Simulation summary

ordered Ge2.5Si0.5N4 (R-3m) by DFT (PBEsol) => orientationally averaged effective hole mass (harmonic average) 0.744 m₀, G_VRH 179.3 GPa, Hill-averaged Young's modulus 432.3 GPa, C11 525.2 GPa, C12 126.7 GPa
SrMg2Bi2 intermetallic (P-3m1), at the lattice parameters of CaMg2Bi2 by DFT (PBEsol) => computed band gap Eg 0.58 eV
GaAlNAs (P3m1), -0.8% biaxial strain in the (0001) plane by DFT (LDA) (remark: doubtful) => mean Fermi velocity ⟨vF⟩ 4.375 10⁵ m/s
InSbSTe2 (R3m) by DFT (LDA) (remark: doubtful: it includes the strain energy of another functional's geometry) => formation energy per atom -0.27 eV atom⁻¹
ordered SnSe1.2Te0.8 (P3m1) by rev-vdW-DF2 => volume per atom 28.3 Å³/atom
Na2PNO6 (Pm) by DFT (PBEsol) => electron effective mass m* 1.01 m₀
sodium arsenide Na3As (P6_3/mmc), at the lattice parameters of Na3Sb by DFT (PBEsol) => B0 12 GPa [experimental value: unstrained Na3As (α, P63/mmc): bulk modulus = 24.5 GPa]
Y2STe2 (P-6m2) by DFT (PBE) => C13 12.24 GPa, C33 120.7 GPa, C44 11.26 GPa, ν_VRH 0.348, longitudinal sound velocity vl (polycrystalline) 3.902 km/s, transverse sound velocity vt of the polycrystalline aggregate 1.885 km/s